Calculations on silver zinc indium oxide (AgZn2InO4) (I-42m, no. 121) (-3% uniaxial strain along [110]) with BEEF-vdW (remark: without LO-TO splitting) yield a highest Γ-point phonon frequency of 534 cm^-1.

Calculations on CuGeP2 (I-42d, no. 122) with DFT-HSE06 yield an E_f of -0.01 eV per atom.

Calculations on zinc iridium selenide (ZnIr2Se4) (Fd-3m, no. 227) with PET-OMAD-S (machine-learned potential) (remark: without LO-TO splitting) yield a highest Γ-point phonon frequency of 249 cm^-1.

Experiment gives unstrained ZrO2 (tetragonal, P42/nmc) a band gap of 5.8 eV. With DFT-PBEsol, we obtain for ZrO2 (P42/nmc) (+2% biaxial strain in the (100) plane, other dimensions held) a calculated energy gap of 3.95 eV.

With DFT-r2SCAN, we obtain for CaAuAg (Imma) (on the lattice of CaRhAg) an electron-phonon resistivity at 300 K of 15.3 micro-ohm cm.

Calculations on Cs3Hg2Rb3Te3Zn (Imm2, no. 44) with DFT-r2SCAN yield an average distance between Zn and its 8 nearest neighbours of 3.817 Å.

Calculations on Ba2ZnAl (R3m) with DFT-PBEsol yield an average volume per atom of 38.3 Å³ per atom.

Calculations on lanthanum tantalum arsenide (LaTaAs) (P4/nmm, no. 129) with MS-PBEl (remark: doubtful) yield a DOS within ~0.2 eV of E_F of 0.808 states/eV per atom.